Calculated properties

## CdZn2Te3 [Imm2]
LDA results
calculated minimum direct band gap: 0.593 eV

## Sr2HfSnO6 [Fm-3m]
GW (G0W0 from PBE) results
calculated minimum direct band gap: 5.720 eV

## Mg3STe2 [I-4m2]
LAK results
calculated minimum direct band gap: 2.879 eV

## W2SSe3 [P3m1]
HSE03 results
calculated minimum direct band gap: 1.606 eV